formula	space group	case	functional	remark	result
ordered Cd0.4Zn0.6Se0.4Te0.6	Cm	-	HSE06	-	volume per atom 28.9 Å3/atom
Ir2NiCu2Al5	Amm2	(010) facet, film 8.3 angstroms in thickness	HSE06	doubtful: it includes the strain energy of another functional's geometry	γ_surf 1.48 J m-2
LiSrBi	Pnma	(100) facet, film 12.1 angstroms in thickness	MVS	-	E_vac − E_VBM 4.07 eV
CuAlSTe	Cc	As incorporated on the Te sublattice (As_Te), on 1 of 10 sublattice sites	r²SCAN+D4	doubtful: the moment doesn't fit the electron count, so bands are partly filled on this k-mesh	net spin magnetic moment per cell 0.889 μ_B; maximum spin magnetic moment on a single atom 0.136 μ_B